DFT results

Within PBEsol+SOC, ZrAuAl5 (space group P4/mmm, #123) is found to have a density of states within about 0.2 eV of the Fermi level of 0.454 states/eV per atom.
Within r²SCAN, Cd2HgSeTeS (space group C2) is found to have a formation energy of -0.54 eV/atom.
Zr4CSb2P (space group P-3m1, #164) was studied in PET-OMat-S (machine-learned potential), where its formation energy equals -0.93 eV/atom.
CdHg2ZnTe4 (space group P-4m2) (-2% biaxial strain in the (110) plane) was studied in r²SCAN (remark: without LO-TO splitting), where its highest zone-center phonon frequency equals 173 cm-1.
Within r²SCAN+rVV10, TiSn2Se6 (space group C2/m, #12) is found to have a lowest optical phonon at the zone centre (negative if imaginary) of -109.4 cm⁻¹.
Zn2Ge (space group Fm-3m) was studied in GGA-PBEsol, where its elastic constant C44 equals 19.82 GPa, its Poisson's ratio (Hill average) equals 0.405, its longitudinal speed of sound in a polycrystal equals 3.798 km/s, its transverse speed of sound in a polycrystal equals 1.518 km/s and its elastic Debye temperature equals 197.2 K.
BeAg2SiSe4 (space group I-4) was studied in r²SCAN+D4 (remark: doubtful: it includes the strain energy of another functional's geometry), where its formation energy equals -0.48 eV/atom.
Within TPSS, InAl2P3 (space group I-4m2) is found to have a theoretical smallest direct gap of 1.879 eV.